Simulation summary

Crystal	Symmetry	Method	Result
monoclinic V4C3	C2/m	PET-MAD-S 1.6 (machine-learned potential)	Voigt–Reuss–Hill shear modulus 132.1 GPa; isotropic Young's modulus in the Voigt–Reuss–Hill (VRH) scheme 331.5 GPa; ν_VRH 0.255; longitudinal acoustic velocity (polycrystalline average) 8.334 km s⁻¹; transverse acoustic velocity vT in polycrystalline form 4.782 km s⁻¹; Debye temperature derived from elastic moduli 737.9 K
orthorhombic RuPdZnGa	Pmmm	PET-OMAD-S (machine-learned potential)	Voigt–Reuss–Hill shear modulus 77.20 GPa; isotropic Young's modulus in the Voigt–Reuss–Hill (VRH) scheme 202.2 GPa; ν_VRH 0.310; longitudinal acoustic velocity (polycrystalline average) 5.155 km s⁻¹; transverse acoustic velocity vT in polycrystalline form 2.707 km s⁻¹; Debye temperature derived from elastic moduli 378.5 K
RhNiCuIn	F-43m	PET-OMat-S (machine-learned potential)	Voigt–Reuss–Hill shear modulus 39.48 GPa; isotropic Young's modulus in the Voigt–Reuss–Hill (VRH) scheme 109.2 GPa; elastic tensor component C11 171.5 GPa; elastic tensor component C12 146.4 GPa; elastic tensor component C44 80.92 GPa; ν_VRH 0.383
tetragonal Hg4ZnS5	I-4m2	SevenNet-0 (machine-learned potential)	Voigt–Reuss–Hill shear modulus 13.84 GPa; isotropic Young's modulus in the Voigt–Reuss–Hill (VRH) scheme 38.06 GPa; elastic tensor component C11 73.46 GPa; elastic tensor component C12 30.68 GPa; elastic tensor component C13 45.78 GPa; elastic tensor component C33 66.90 GPa